First-principles data

Compound & Space group & Method & Remark & Result \\
\hline
junction between In$_x$Ga$_{1-x}$As (x = 0.5) and In$_{0.1875}$Al$_{0.25}$Ga$_{0.5625}$As (substrate: InP(001)) & - & HSE06 + spin-orbit coupling & - & barrier height for electrons going from In$_{0.5}$Ga$_{0.5}$As to In$_{0.1875}$Al$_{0.25}$Ga$_{0.5625}$As 0.337 eV; barrier height for holes going from In$_{0.5}$Ga$_{0.5}$As to In$_{0.1875}$Al$_{0.25}$Ga$_{0.5625}$As 0.0301 eV; computed band gap of In$_{0.5}$Ga$_{0.5}$As 0.652 eV; computed band gap of In$_{0.1875}$Al$_{0.25}$Ga$_{0.5625}$As 1.02 eV \\
Ir(111)/Sr-terminated SrHfO$_3$(010) interface & - & r2SCAN+rVV10 & this method failed a lab check: a work of adhesion's change between two substrates & reversible work per unit area to separate the interface into two free surfaces 1.04 J m-2; metal–substrate work of adhesion W$_a$ (not exceeding 2σ_metal) 1.04 J m-2; contact angle 130 ° \\
P21/c BaO2H2(10-1) on P4mm BaTiO3(210) & - & r2SCAN+rVV10 & - & work per unit area to separate the interface into two free surfaces 1.38 J m-2; shortest distance across the interface 1.95 Å; interface dipole barrier -1.27 eV \\
InVO$_4$(112) [Cmcm] with a TlI(010) [Cmcm] overlayer & - & r2SCAN+rVV10 with HSE06 band edges & - & barrier height for holes going from TlI to InVO$_4$ 2.35 eV; barrier height for electrons going from InVO$_4$ to TlI -0.0484 eV \\
Nb$_2$B$_3$(010) [Cmcm] on MnF$_2$(100) [P4$_2$/mnm] & - & r2SCAN+rVV10 & - & shortest distance across the interface 2.09 Å; interface dipole barrier -1.04 eV \\
Sc$_3$MgN & Pm$\bar{3}$m & r²SCAN & - & mean atomic volume 18.4 Å³ per atom \\
In0.9375Ga0.0625As/In0.125Al0.875As0.6875P0.3125 on In0.9375Ga0.0625P(001) & - & HSE06 + spin-orbit coupling & - & barrier height for electrons going from In$_{0.9375}$Ga$_{0.0625}$As to In$_{0.125}$Al$_{0.875}$As$_{0.6875}$P$_{0.3125}$ 0.753 eV; barrier height for holes going from In$_{0.9375}$Ga$_{0.0625}$As to In$_{0.125}$Al$_{0.875}$As$_{0.6875}$P$_{0.3125}$ 0.547 eV; computed band gap of In$_{0.9375}$Ga$_{0.0625}$As 0.348 eV; computed band gap of In$_{0.125}$Al$_{0.875}$As$_{0.6875}$P$_{0.3125}$ 1.65 eV \\
junction between BaHf$_x$Ge$_{1-x}$O$_3$ (x = 0.5) and Ca$_{0.5}$Pb$_{0.5}$Sn$_{0.5}$Ti$_{0.5}$O$_3$ (substrate: Ba$_{0.5}$Pb$_{0.5}$Sn$_{0.5}$Ti$_{0.5}$O$_3$(001)) & - & a dielectric-dependent hybrid + spin-orbit coupling & - & barrier height for holes going from BaHf$_{0.5}$Ge$_{0.5}$O$_3$ to Ca$_{0.5}$Pb$_{0.5}$Sn$_{0.5}$Ti$_{0.5}$O$_3$ -1.24 eV; computed band gap of BaHf$_{0.5}$Ge$_{0.5}$O$_3$ 6.33 eV; computed band gap of Ca$_{0.5}$Pb$_{0.5}$Sn$_{0.5}$Ti$_{0.5}$O$_3$ 3.31 eV \\